DFT results

When AlF$_{2}$I adsorbed on the Al-terminated NiAl(100) surface is calculated with detailed balance with unit sticking on RPBE//rev-vdW-DF2 (remark: the same calculation in rev-vdW-DF2 missed its lab check on binding energies), the desorption rate constant at 200 °C, log10(k/s⁻¹) is -4.7, the desorption rate constant at 300 °C, log10(k/s⁻¹) is -0.9 and the desorption rate constant at 400 °C, log10(k/s⁻¹) is 1.7.

When Ru(dmbd)(CO)3 adsorbed on Al/Ru-terminated RuAl(110) (dmbd: 2,3-dimethylbutadiene) is calculated with detailed balance with unit sticking on rev-vdW-DF2 (remark: this method missed its lab check on binding energies; some starts fell apart, so it may be short-lived), the desorption rate constant at 200 °C, log10(k/s⁻¹) is -12.3, the desorption rate constant at 300 °C, log10(k/s⁻¹) is -6.6 and the desorption rate constant at 400 °C, log10(k/s⁻¹) is -2.6.

When RhCp(CO)2 adsorbed on Rh(100) is calculated with detailed balance with unit sticking on optB88-vdW//rev-vdW-DF2 (remark: the same calculation in rev-vdW-DF2 missed its lab check on binding energies; an adsorbate's ring lies on the surface, and has nearly left its metal), the desorption rate constant at 200 °C, log10(k/s⁻¹) is -23.8, the desorption rate constant at 300 °C, log10(k/s⁻¹) is -16.4 and the desorption rate constant at 400 °C, log10(k/s⁻¹) is -11.2.

We ran detailed balance with unit sticking on optB88-vdW//rev-vdW-DF2 on Al(Me-amd)(CH$_{3}$)$_{2}$ on the Al/Co-terminated CoAl(110) surface (Me-amd: N,N'-dimethylacetamidinate) (remark: the same calculation in rev-vdW-DF2 missed its lab check on binding energies; a bond is so stretched that an adsorbate may be little more than its pieces) and found that its desorption rate constant at 200 °C, log10(k/s⁻¹) is 0.6.

We ran detailed balance with unit sticking on RPBE//rev-vdW-DF2 on Al(N(CH$_{3}$)$_{2}$)I2 adsorbed on Al-terminated D0₂₃-ZrAl$_{3}$(110) (remark: the same calculation in rev-vdW-DF2 missed its lab check on binding energies; some starts fell apart, so it may be short-lived) and found that its desorption rate constant at 200 °C, log10(k/s⁻¹) is 3.4, its desorption rate constant at 300 °C, log10(k/s⁻¹) is 6.0 and its desorption rate constant at 400 °C, log10(k/s⁻¹) is 7.9.

When Al(acac)Cl2 adsorbed on Al/Cu-terminated η2-CuAl(001) (axes b < c < a) (acac: acetylacetonate) is calculated with detailed balance with unit sticking on r²SCAN+rVV10//rev-vdW-DF2 (remark: the same calculation in rev-vdW-DF2 missed its lab check on binding energies), the desorption rate constant at 200 °C, log10(k/s⁻¹) is -6.6, the desorption rate constant at 300 °C, log10(k/s⁻¹) is -2.0 and the desorption rate constant at 400 °C, log10(k/s⁻¹) is 1.1.

When CH$_{2}$NCCH adsorbed on Al/Cu-terminated θ-CuAl$_{2}$(101) is calculated with detailed balance with unit sticking on rev-vdW-DF2 (remark: this method missed its lab check on binding energies), the desorption rate constant at 200 °C, log10(k/s⁻¹) is -8.4, the desorption rate constant at 300 °C, log10(k/s⁻¹) is -3.7 and the desorption rate constant at 400 °C, log10(k/s⁻¹) is -0.4.

We ran detailed balance with unit sticking on r²SCAN+rVV10//rev-vdW-DF2 on Co/Si-terminated CoSi$_{2}$(110) with adsorbed CHCNH$_{2}$ (remark: the same calculation in rev-vdW-DF2 missed its lab check on binding energies) and found that its desorption rate constant at 200 °C, log10(k/s⁻¹) is -15.6, its desorption rate constant at 300 °C, log10(k/s⁻¹) is -9.7 and its desorption rate constant at 400 °C, log10(k/s⁻¹) is -5.5.

When Ti(CH3CH(CH3)O)4 adsorbed on Si/Ti-terminated C54-TiSi2(131) (axes a < b < c) is calculated with detailed balance with unit sticking on r²SCAN+rVV10//rev-vdW-DF2 (remark: the same calculation in rev-vdW-DF2 missed its lab check on binding energies), the desorption rate constant at 200 °C, log10(k/s⁻¹) is -20.4, the desorption rate constant at 300 °C, log10(k/s⁻¹) is -13.1 and the desorption rate constant at 400 °C, log10(k/s⁻¹) is -8.0.

When CH3CCH adsorbed on Ir(100) is calculated with detailed balance with unit sticking on r²SCAN+rVV10//rev-vdW-DF2 (remark: the same calculation in rev-vdW-DF2 missed its lab check on binding energies), the desorption rate constant at 200 °C, log10(k/s⁻¹) is -24.6, the desorption rate constant at 300 °C, log10(k/s⁻¹) is -17.2 and the desorption rate constant at 400 °C, log10(k/s⁻¹) is -12.1.

We ran detailed balance with unit sticking on rev-vdW-DF2 on Mo((CH3)3CN)2(N(CH3)2)2 adsorbed on Si-terminated Mo3Si(110) (remark: this method missed its lab check on binding energies) and found that its desorption rate constant at 200 °C, log10(k/s⁻¹) is -9.7, its desorption rate constant at 300 °C, log10(k/s⁻¹) is -3.8 and its desorption rate constant at 400 °C, log10(k/s⁻¹) is 0.3.

We ran detailed balance with unit sticking on optB88-vdW//rev-vdW-DF2 on Si/Ti-terminated Ti$_{5}$Si$_{3}$(0001) with adsorbed TiCl$_{3}$ (remark: the same calculation in rev-vdW-DF2 missed its lab check on binding energies; the program warned about an electronic state) and found that its desorption rate constant at 200 °C, log10(k/s⁻¹) is -26.5, its desorption rate constant at 300 °C, log10(k/s⁻¹) is -18.8 and its desorption rate constant at 400 °C, log10(k/s⁻¹) is -13.4.

When adsorbed CH$_{3}$ on the Mo–Si-terminated t-MoSi$_{2}$(110) surface (t = tetragonal) is calculated with detailed balance with unit sticking on r²SCAN+rVV10//rev-vdW-DF2 (remark: the same calculation in rev-vdW-DF2 missed its lab check on binding energies), the desorption rate constant at 200 °C, log10(k/s⁻¹) is -2.4, the desorption rate constant at 300 °C, log10(k/s⁻¹) is 0.9 and the desorption rate constant at 400 °C, log10(k/s⁻¹) is 3.3.

When Al(Me-amd)(CH3)2 adsorbed on Ni(111) (Me-amd: N,N'-dimethylacetamidinate) is calculated with detailed balance with unit sticking on rev-vdW-DF2 (remark: this method missed its lab check on binding energies), the desorption rate constant at 200 °C, log10(k/s⁻¹) is 2.2.

We ran detailed balance with unit sticking on r²SCAN+rVV10//rev-vdW-DF2 on SiCl2I2 adsorbed on Si-terminated Mo5Si3(110) (remark: the same calculation in rev-vdW-DF2 missed its lab check on binding energies) and found that its desorption rate constant at 200 °C, log10(k/s⁻¹) is 9.6, its desorption rate constant at 300 °C, log10(k/s⁻¹) is 10.8 and its desorption rate constant at 400 °C, log10(k/s⁻¹) is 11.6.

We ran detailed balance with unit sticking on r²SCAN+rVV10//rev-vdW-DF2 on SiH2Br2 adsorbed on Si-terminated ZrSi2(021) (axes c < a < b) (remark: the same calculation in rev-vdW-DF2 missed its lab check on binding energies) and found that its desorption rate constant at 200 °C, log10(k/s⁻¹) is 11.7, its desorption rate constant at 300 °C, log10(k/s⁻¹) is 12.5 and its desorption rate constant at 400 °C, log10(k/s⁻¹) is 13.0.